Within PBE+D3(BJ), NbWMo2S8 (#8) (-1.2% [010] uniaxial strain) is found to have an energy relative to the unstrained cell of 1.846 meV/atom and a uniaxial stress, positive in tension of -2.576 GPa.